First-principles data

Compound	Symmetry	System	Method	Remark	Defect formation energy [eV]
MnSe	R-3m	neutral missing Mn atom, 28-atom cell, Se-rich	TPSS	doubtful: it includes the strain energy of another functional's geometry	0.1